Calculated properties

| Crystal | Space group | Case | Method | Remark | Result |
|---|---|---|---|---|---|
| monoclinic In3PAs2 | P21 | Mg at the In position (MgIn) (site 2 of 3), site fraction 1/12 | LDA | doubtful: it includes the strain energy of another functional's geometry | substitutional energy 0.0 eV |
| tetragonal ZrTi6N7 | I4/mmm | Cl at the N position (ClN) (site 1 of 4), doped with 7.14% chlorine | PBEsol+DMFT | - | largest long-lived d-shell local moment in the paramagnetic state 0.135 Bohr magnetons; largest instantaneous d-shell magnetic moment 1.552 Bohr magnetons |
| trigonal SrRu2O6 | P-31m | In at the Ru position (InRu), doped with 16.7% indium | vdW-DF2 | doubtful: the moment doesn't fit the electron count, so bands are partly filled on this k-mesh | total spin moment ms of the cell 0.818 Bohr magnetons; largest on-site spin moment 0.200 Bohr magnetons |
| trigonal Ti3InS6 | P-3m1 | neutral S-site vacancy (VS) (site 2 of 3), 30-atom host supercell | MS-PBEl | - | average DOS within approximately ±0.4 eV of the Fermi level 0.510 states/eV per atom |